First-principles data

free-standing (101) slab of tetragonal (P42/nmc) HfO2 with 6 cation layers, indexed on a 3.6 × 3.6 × 5.2 Å cell, bare, doped with 1 Y for Hf and 1 interstitial H per 45 Å² cell, dopants in the middle layers / one-shot HSE06 on r²SCAN+rVV10 orbitals and geometries (remark: not checked against measurements; the doped film is only metastable) / solution energy (taking up bixbyite Y2O3 and H2O and giving off monoclinic HfO2): 0.459 eV per Y